DFT results

## wolfram (Im-3m), diffusion of interstitial chlorine, p(Cl₂) = 1 bar, dilute-solution approximation, compound formation neglected
r2SCAN+rVV10 + harmonic transition-state theory on rescaled r2SCAN geometries and vibrations results
remark: not checked against measurements
log10 of the permeability in atoms/(m s) (100 °C): -97.9
log10 of the permeability in atoms/(m s) (400 °C): -46.6
log10 of the permeability in atoms/(m s) (800 °C): -22.8

## Ni3Al (Pm-3m), B migration by the interstitial mechanism, under 1 bar each of B2H6 and H2, as if the solution stayed dilute and no compound formed
PBEsol + harmonic transition-state theory on rescaled r2SCAN geometries and vibrations results
remark: not checked against measurements; run without spin, though r2SCAN would give the crystal moments; beyond the dilute limit, so only a formal value
log10 of the permeability in atoms/(m s) (100 °C): 8.4
log10 of the permeability in atoms/(m s) (400 °C): 17.1
log10 of the permeability in atoms/(m s) (800 °C): 21.3